First-principles data

Compound & Case & Method & Remark & Result \\
\hline
a-SiO2 with a surface OH coverage of 4.1 per nm² & bis(cyclopentadienyl)ruthenium adsorbed on a full inhibitor layer of trimethoxy(propyl)silane (bound by Si(nPr)(OMe)3 + H* → SiC5H13O2* + CH4O; 2.8 per nm²), less one molecule per cell,, slab cell with a surface area of 1.45 nm² & transition-state theory on optB88-vdW//r2SCAN+rVV10 & not checked against measurements; one patch of a glass that a learned potential made; the slab has a lower form; with estimated vibrations & Arrhenius E_a for molecular desorption at 250 °C 0.85 eV; log10[k_des,mol (s⁻¹)] at 150 °C 6.1; log10[k_des,mol (s⁻¹)] at 250 °C 8.1; log10[k_des,mol (s⁻¹)] at 350 °C 9.4 \\
clean (110) facet of W & Si2Cl6 adsorbed on a full inhibitor layer of aniline (bound by aniline → C6H6N* + ½ H2; 2.0 per nm²), less one molecule per cell,, slab cell with a surface area of 1.48 nm² & transition-state theory on r2SCAN+rVV10 & not checked against measurements; a better pose may have been missed; with estimated vibrations & Arrhenius E_a for molecular desorption at 400 °C 0.66 eV; log10 of the desorption prefactor of the molecularly adsorbed species in s⁻¹ at 400 °C 16.9; log10[k_des,mol (s⁻¹)] at 250 °C 10.5; log10[k_des,mol (s⁻¹)] at 400 °C 11.9; log10[k_des,mol (s⁻¹)] at 550 °C 12.8 \\
AlN(0001) with 0.75 ML NH2 + 0.25 ML NH3 on the surface Al atoms & bis(cyclopentadienyl)dihydridomolybdenum adsorbed, slab cell with a surface area of 1.00 nm² & transition-state theory on optB88-vdW//r2SCAN+rVV10 & not checked against measurements; the polar slab has an unscreened field & Arrhenius E_a for molecular desorption at 250 °C 0.69 eV; log10[k_des,mol (s⁻¹)] at 150 °C 8.7; log10[k_des,mol (s⁻¹)] at 250 °C 10.3; log10[k_des,mol (s⁻¹)] at 350 °C 11.3; log10[k_des,mol (s⁻¹)] at 450 °C 12.1 \\
pristine TiN(100) & bis(ethylbenzene)molybdenum adsorbed on a full inhibitor layer of trimethoxy(propyl)silane (bound by Si(nPr)(OMe)3 → SiC5H13O2* + CH3O*; 1.7 per nm²), less one molecule per cell,, slab cell with a surface area of 1.78 nm² & transition-state theory on rev-vdW-DF2//r2SCAN+rVV10 & not checked against measurements; its electronic state is in doubt; with estimated vibrations & Arrhenius E_a for molecular desorption at 250 °C 0.69 eV; log10[k_des,mol (s⁻¹)] at 150 °C 10.2; log10[k_des,mol (s⁻¹)] at 250 °C 11.8; log10[k_des,mol (s⁻¹)] at 350 °C 12.8 \\
hydroxylated monoclinic ZrO2(-111), with 4.5 bridging OH per nm² & ethanol adsorbed, 1.33 nm² cell & transition-state theory on ωB97M-V//r2SCAN+rVV10 & not checked against measurements; includes a rearrangement of the surface & Arrhenius E_a for molecular desorption at 250 °C 1.28 eV; log10[k_des,mol (s⁻¹)] at 150 °C 1.9; log10[k_des,mol (s⁻¹)] at 250 °C 4.8; log10[k_des,mol (s⁻¹)] at 350 °C 6.8; log10[k_des,mol (s⁻¹)] at 450 °C 8.2 \\
bare Cu(111) & thiophene adsorbed, 0.88 nm² cell & transition-state theory on r2SCAN+rVV10 & - & Arrhenius E_a for molecular desorption at 250 °C 0.74 eV; log10 of the desorption prefactor of the molecularly adsorbed species in s⁻¹ at 250 °C 15.8; log10[k_des,mol (s⁻¹)] at 150 °C 7.0; log10[k_des,mol (s⁻¹)] at 250 °C 8.7; log10[k_des,mol (s⁻¹)] at 350 °C 9.8; log10[k_des,mol (s⁻¹)] at 450 °C 10.6 \\
bare Ru(0001) & dichlorobis(cyclopentadienyl)hafnium adsorbed on a full inhibitor layer of aniline (bound by aniline → C6H6N* + ½ H2; 1.9 per nm²), less one molecule per cell,, 1.57 nm² cell & transition-state theory on rev-vdW-DF2//r2SCAN+rVV10 & not checked against measurements; with estimated vibrations & Arrhenius E_a for molecular desorption at 250 °C 1.35 eV; log10[k_des,mol (s⁻¹)] at 150 °C 3.1; log10[k_des,mol (s⁻¹)] at 250 °C 6.2; log10[k_des,mol (s⁻¹)] at 350 °C 8.2 \\
a-Al2O3 with a surface OH coverage of 7.2 per nm² & Mo(CO)6 adsorbed on a full inhibitor layer of 1,2,4-triazole (bound by triazole + OH* → C2H2N3* + H2O; 2.7 per nm²), slab cell with a surface area of 1.11 nm² & transition-state theory on r2SCAN+rVV10 & not checked against measurements; one patch of a glass that a learned potential made; the slab has a lower form; with estimated vibrations & Arrhenius E_a for molecular desorption at 250 °C 0.68 eV; log10 of the desorption prefactor of the molecularly adsorbed species in s⁻¹ at 250 °C 16.4; log10[k_des,mol (s⁻¹)] at 150 °C 8.4; log10[k_des,mol (s⁻¹)] at 250 °C 9.9; log10[k_des,mol (s⁻¹)] at 350 °C 10.9 \\
amorphous Si3N4 with 4.3 NH2 and 4.3 NH per nm² & trimethoxy(phenyl)silane adsorbed, 1.16 nm² cell & transition-state theory on HSE06-D3(BJ)//r2SCAN+rVV10 & not checked against measurements; one patch of a glass that a learned potential made; the reference surface relaxed to a lower form; the slab has a lower form & Arrhenius E_a for molecular desorption at 250 °C 1.00 eV; log10[k_des,mol (s⁻¹)] at 150 °C 6.6; log10[k_des,mol (s⁻¹)] at 250 °C 8.9; log10[k_des,mol (s⁻¹)] at 350 °C 10.4; log10[k_des,mol (s⁻¹)] at 450 °C 11.5 \\
a-HfO2 with a surface OH coverage of 6.7 per nm² & (1,3-cyclohexadiene)(p-cymene)ruthenium adsorbed, slab cell with a surface area of 1.19 nm² & transition-state theory on rev-vdW-DF2//r2SCAN+rVV10 & not checked against measurements; one patch of a glass that a learned potential made & Arrhenius E_a for molecular desorption at 250 °C 1.06 eV; log10[k_des,mol (s⁻¹)] at 150 °C 6.0; log10[k_des,mol (s⁻¹)] at 250 °C 8.4; log10[k_des,mol (s⁻¹)] at 350 °C 10.0; log10[k_des,mol (s⁻¹)] at 450 °C 11.2 \\
clean (110) facet of Mo & (benzene)(1,3-cyclohexadiene)ruthenium adsorbed, slab cell with a surface area of 1.12 nm² & transition-state theory on r2SCAN+rVV10 & crowded by its periodic images; the adsorbed molecule has a nearly broken bond & Arrhenius E_a for molecular desorption at 250 °C 5.28 eV; log10 of the desorption prefactor of the molecularly adsorbed species in s⁻¹ at 250 °C 19.5; log10[k_des,mol (s⁻¹)] at 150 °C -43.4; log10[k_des,mol (s⁻¹)] at 250 °C -31.4; log10[k_des,mol (s⁻¹)] at 350 °C -23.2; log10[k_des,mol (s⁻¹)] at 450 °C -17.4 \\
a-TiO2 with a surface OH coverage of 4.1 per nm² & tricarbonyl(trimethylenemethane)ruthenium adsorbed on a full inhibitor layer of pyridine (bound by pyridine + H* → C5H6N*; 1.4 per nm²), less one molecule per cell,, slab cell with a surface area of 1.46 nm² & transition-state theory on optB88-vdW//r2SCAN+rVV10 & not checked against measurements; one patch of a glass that a learned potential made; with estimated vibrations & Arrhenius E_a for molecular desorption at 250 °C 0.70 eV; log10[k_des,mol (s⁻¹)] at 150 °C 9.2; log10[k_des,mol (s⁻¹)] at 250 °C 10.8; log10[k_des,mol (s⁻¹)] at 350 °C 11.9 \\